DFT results

At the r2SCAN on HSE06 geometries level, Zr on Hf's site next to interstitial Cu in monoclinic HfO2 in P21/c (charge +2, spin 1/2, about C1 symmetry) shows a net spin magnetization summed over all Cu sites of 0.57 electrons, a net spin magnetization summed over all Hf sites of -0.01 electrons, a net spin magnetization summed over all O sites of 0.44 electrons and a net spin magnetization summed over all Zr sites of 0.00 electrons.